Crystal; System; Functional; Remark; E_b(solute–V_W), neighbouring pair, positive for attraction [eV]; Hopping barrier to a neighbouring vacant W site [eV]
substitutional Hf on the W site in amorphous Ni₅₅W₄₅; site-averaged; RPBE on r2SCAN geometries; "not checked against measurements; a learned potential made the glass; only 1 site gave a value; sites were chosen for an easy hop of the host's atom"; 0.34; 0.39
substitutional Ti on the W site in amorphous Ni₅₅W₄₅; site-averaged; PBEsol on r2SCAN geometries; "not checked against measurements; a learned potential made the glass; only 1 site gave a value; sites were chosen for an easy hop of the host's atom"; 0.03; 0.33